First-principles data

At the DFT-PBEsol level, the Nb(W) defect in WIrO6 [Fm-3m, cubic] (1 in 4) shows a density of states within about 0.4 eV of the Fermi level of 0.500 states/eV per atom.
At the DFT-PBEsol level, the (110) surface of RhBi4 [P4/nbm] (13.3 Å film) shows a work function of 3.97 eV.